DFT results

Compound & Symmetry & System & Theory & Strain energy per atom [meV per atom] & Average in-plane normal stress (+ tensile, − compressive) [GPa] \\
\hline
ordered Mg0.5Zn0.5S & P-4m2 & +1% biaxial strain in the (001) plane & DFT-PBEsol & 0.716 & 0.678 \\